Formula, Space group, System, Method, ¹⁷O isotropic hyperfine coupling constant [MHz], Electron–nuclear dipolar coupling constant T for ¹⁷O (A∥ = A_iso + 2T) [MHz], e²qQ/h for ¹⁷O [MHz], EFG asymmetry parameter η, Voronoi atomic spin population ρ [electrons], net s-electron spin within the atom's projector augmented-wave sphere [electrons]
alpha-quartz SiO2, P3221, "F on O's site next to a vacancy of Si, charge 0, spin 1/2, about C1 symmetry, nucleus: O with 1 O at 1.45 Å and 1 Si at 1.69 Å, 2.81 Å from the atom with the most spin", HSE06 hybrid DFT, -7.57, -2.21, -19.5, 0.35, 0.012, 0.001